Computed values

- monoclinic CaPdSi in P21/c: r2SCAN meta-GGA volume 19.6 Å³ per atom
- monoclinic MnTi2S6 in C2/m: r²SCAN+rVV10 volume 19.4 Å³ per atom
- orthorhombic LiSrIn2Cl5 in Cmc21: r²SCAN+rVV10 volume 27.3 Å³ per atom
- rhombohedral MgTi4S8 in R-3m: r2SCAN meta-GGA volume 18.9 Å³ per atom
- monoclinic Cu2TiSe3 in P21/m: r²SCAN+rVV10 volume 20.2 Å³ per atom
- tetragonal Pt7InGe2 in I4/mmm: r2SCAN meta-GGA volume 16.4 Å³ per atom
- hexagonal Hf4InC2As in P-6m2: r2SCAN meta-GGA volume 16.7 Å³ per atom
- BiGe2Te4 in Cmcm: r²SCAN+rVV10 volume 28.9 Å³ per atom
- orthorhombic BaSrSi in Pnma: r2SCAN meta-GGA volume 36.2 Å³ per atom
- tetragonal Sc2Co5InB2 in P4/mbm: r2SCAN meta-GGA volume 11.8 Å³ per atom
- Mg3Zn6Ga5 in Pmmn: r2SCAN meta-GGA volume 16.9 Å³ per atom
- monoclinic Cs3TbY2S6 in C2/m: r²SCAN+rVV10 volume 28.7 Å³ per atom
- rhombohedral Rb2NpW3O12 in R-3m: r²SCAN+U volume 16.3 Å³ per atom
- tetragonal Ba2Pd4Ge3Bi in P-4m2: r2SCAN meta-GGA volume 22.4 Å³ per atom
- orthorhombic La6Ag5Sb in Immm: r2SCAN meta-GGA volume 28.3 Å³ per atom
- triclinic Mg4Ga2Sn3 in P-1: r2SCAN meta-GGA volume 22.7 Å³ per atom